When the reaction TiBr4 → TiBr3* + Br* at a full inhibitor layer of (dimethylamino)trimethylsilane (bound by SiMe3(NMe2) → SiC5H14N* + ½ H2; 1.9 per nm²), less one molecule per cell, on bare Ru(0001) (1.57 nm² cell) is calculated with r2SCAN+rVV10 (remark: an unconfirmed saddle; the inhibitors move aside, over an unknown barrier), the Bader partial charge on the reacting Ti atom in the transition-state structure is 1.49 e and the Bader partial charge on the reacting Br atom in the transition-state structure is -0.49 e.
We ran r2SCAN+rVV10 on the reaction MoCl5 → MoCl4* + Cl* at a full inhibitor layer of benzenethiol (bound by PhSH → C6H5S* + ½ H2; 2.8 per nm²) on TiN(100) (clean surface) (1.78 nm² cell) (remark: the inhibitors move aside, over an unknown barrier) and found that its Bader partial charge on the reacting Ti atom in the transition-state structure is 1.96 e, its Bader partial charge on the reacting Mo atom in the transition-state structure is 1.62 e and its Bader partial charge on the reacting Cl atom in the transition-state structure is -0.64 e.
When the reaction MoOCl3* + H2 → MoHOCl2* + HCl on amorphous TiO2 with 4.1 OH nm⁻² after the reaction O-H* + MoOCl4 → O-MoOCl3* + HCl (1.46 nm² cell) is calculated with r2SCAN+rVV10 (remark: an unconfirmed saddle; one patch of a glass that a learned potential made), the Bader partial charge on the reacting Ti atom in the transition-state structure is 2.34 e, the Bader partial charge on the reacting Mo atom in the transition-state structure is 2.46 e and the Bader partial charge on the reacting Cl atom in the transition-state structure is -0.50 e.
We ran r2SCAN+rVV10 on the reaction C4H9S* → C4H9* + S* at a full inhibitor layer of butanethiol (bound by BuSH → C4H9S* + H*; 5.1 per nm²) on clean (001) surface of C54-type TiSi2 (1.57 nm² cell) (remark: the slab has a lower form) and found that its Bader partial charge on the reacting Ti atom in the transition-state structure is 1.36 e, its Bader partial charge on the reacting C atom in the transition-state structure is -0.07 e and its Bader partial charge on the reacting S atom in the transition-state structure is -1.10 e.